compound, space group, case, method, remark, formation energy [eV]
SbVO4, I41md, "neutral Sb vacancy, 24-atom cell, from the pure elements", hybrid DFT (HSE06), doubtful: it includes the strain energy of another functional's geometry, 6.1